Calculated properties

RbAlS3 in Cc by r2SCAN meta-GGA -> conduction-band density of states effective mass 3.32 m_0, hole DOS mass 2.10 m_0, minimum energy separation to the next conduction band for states near the CBM 0.04 eV, electron effective mass in the lightest direction 1.62 m_0, heaviest principal electron mass 3.02 m_0, absolute CBM offset between spin channels 0.00 eV
CaGdO2 in R-3m by r2SCAN meta-GGA -> magnetic moment 0.0 Bohr magnetons per atom